Simulation summary

r2SCAN+rVV10 predicts that Mg25Sn2As14 (space group P1, No. 1) has a formation energy per atom of -0.68 eV/atom.